First-principles data

We ran r2SCAN on the (001) surface of PaPt5Si (P4/mmm) and found that its E_surf is 1.4 J m⁻². We ran r2SCAN+rVV10 on the (110) surface of Cr3O5 (Cmcm) and found that its E_vac − EF is 4.9 eV.